Simulation summary

Within r²SCAN, CuSn₂Te₃ in Immm, #71 (+3.6% strain along [100], no Poisson relaxation) is found to have a density of states within about 0.2 eV of the Fermi level of 0.408 states/eV per atom, an energy relative to the unstrained cell of 8.482 meV/atom and a uniaxial stress, positive in tension of 2.717 GPa.

Ca₃In₄O₉ in R32, #155 was studied in r²SCAN, where its mean electron mass equals 0.33 electron masses.